Computed values

We ran r2SCAN on rhombohedral CaMgCu$_2$As$_2$ (R-3m) and found that its net magnetization is 0.00 Bohr magnetons per atom.